According to r2SCAN+rVV10, a sheet of Ge4S6TeSe (remark: doubtful: it includes the strain energy of another functional's geometry) has a formation energy from the elements of -0.19 eV/atom. At the r²SCAN level, a neutral Pd-on-Ta antisite in Ta2PdC (R-3m) (28-atom cell) shows a near-Fermi-level density of states (DOS, window half-width ≈ 0.4 eV) of 0.501 states/eV per atom. At the optB88-vdW level, the (11-20) surface of Mg4PtPdGe2 (P-6m2) (film thickness 6.6 Å) shows a WF of 4.02 eV. At the HSE06 level, the (110) surface of RhNiCuGa (F-43m) (film thickness 6.1 Å) shows a WF of 4.90 eV. According to r²SCAN, CsKNa2SeTe (P4mm) has an arithmetic mean of the Voigt and Reuss shear moduli of 9.06 GPa, a VRH-averaged elastic modulus E of 23.30 GPa, a stiffness matrix element C11 of 35.94 GPa, a stiffness matrix element C12 of 6.80 GPa, a stiffness matrix element C13 of 13.45 GPa and a stiffness matrix element C33 of 24.91 GPa. At the HSE06 level, the (11-20) surface of Pt2Zn4AlSi (P-6m2) (film thickness 8.4 Å) shows a WF of 4.65 eV. According to HSE06, a neutral Bi vacancy in LaNiBi (F-43m) (24-atom cell) has a calculated HOMO-LUMO gap of 0.000 eV. At the PBEsol level, the point defect Sn_In (site 1 of 2) in FeRh4ZnIn2 (P4/mmm) (25% Sn doping) shows a near-Fermi-level density of states (DOS, window half-width ≈ 0.4 eV) of 0.605 states/eV per atom, a spin polarization near E_F of -56.93 %, a total spin moment m_s of the cell of 8.484 Bohr magnetons and a largest on-site spin moment of 3.275 Bohr magnetons. According to PET-MAD-S 1.6 (machine-learned potential), TaPt2 (Immm) has an arithmetic mean of the Voigt and Reuss shear moduli of 104.8 GPa, a VRH-averaged elastic modulus E of 271.1 GPa, a ν (Hill average) of 0.294, a polycrystalline P-wave velocity of 4.239 km s⁻¹, a polycrystalline shear wave velocity of 2.290 km s⁻¹ and a θ_D from the mean sound velocity of 303.1 K. According to PBEsol+SOC, MnPd5 (C2/m) (remark: not the ground state) has a near-Fermi-level density of states (DOS, window half-width ≈ 0.4 eV) of 1.209 states/eV per atom, a largest on-site spin moment of 3.923 Bohr magnetons and a maximum on-site orbital magnetic moment (absolute value) of 0.014 Bohr magnetons. At the PBEsol level, YScPd (P31m) shows a near-Fermi-level density of states (DOS, window half-width ≈ 0.4 eV) of 1.081 states/eV per atom. According to PBEsol, the neutral point defect v_Pd (next to 8 Pd and 4 Y) in CaYPd6 (P4/mmm) (32-atom simulation cell, with respect to the elemental phases) has an energy of formation of 1.47 eV. At the HSE06 level, the point defect Mo_Sc (site 2 of 2) in Sc6PTe3Se2 (C2/m) (1 of 18 replaced) shows a near-Fermi-level density of states (DOS, window half-width ≈ 0.4 eV) of 0.315 states/eV per atom. According to HSE06, Ga substituting for Cd in cubic RbCdF3 (Pm-3m) (1 in 7) (remark: doubtful: it includes the strain energy of another functional's geometry) has an energy of substitution of 0.45 eV. At the r2SCAN+SOC level, the neutral point defect v_Si in Ge11Si (R3) (48-atom cell, Si-rich growth conditions) (remark: doubtful: it includes the strain energy of another functional's geometry) shows an energy of formation of 2.63 eV. According to PBEsol, Hf4Zr2CN5 (C2/m) has a near-Fermi-level density of states (DOS, window half-width ≈ 0.4 eV) of 0.267 states/eV per atom, an arithmetic mean of the Voigt and Reuss shear moduli of 176.0 GPa, a VRH-averaged elastic modulus E of 434.3 GPa, a ν (Hill average) of 0.234, a polycrystalline P-wave velocity of 6.614 km s⁻¹ and a polycrystalline shear wave velocity of 3.897 km s⁻¹. At the HSE06 level, Pb4SnSe2Te3 (Cm) shows a formation energy from the elements of -0.47 eV/atom. At the r²SCAN level, the (11-20) surface of ScHf2Zr4 (R-3m) (film thickness 6.4 Å) shows a WF of 3.17 eV. According to SCAN+rVV10, the (0001) surface of Pt7Ag2 (P-31m) (film thickness 6.9 Å) has a WF of 5.82 eV. According to PBEsol, the point defect Mn_Cu in Mg4AuCu (I422) (1 of 4 replaced) (remark: doubtful) has a total spin moment m_s of the cell of 2.906 Bohr magnetons. According to LDA, the (11-20) surface of InAl3N4 (R3m) (6.4 Å film) has an ionization energy of 5.65 eV. According to r²SCAN, Y3Cu (P4/mmm) has a formation energy from the elements of -0.08 eV/atom. According to PBEsol, the (110) surface of cadmium polonide (F-43m) (film thickness 14.2 Å) has a conduction band minimum below the vacuum level of 4.37 eV. When Ga2S3 (Cc) is measured, the band gap is 3.2 eV. According to DD-RSH-CAM, hexagonal gallium sesquisulfide has a calculated widest gap in the density of states around E_F of 3.500 eV and a calculated HOMO-LUMO gap of 3.500 eV.